Calculated properties

MS1 predicts that CsScMnI6 (P312, no. 149) (remark: doubtful: it includes the strain energy of another functional's geometry) has a formation energy of -1.29 eV/atom.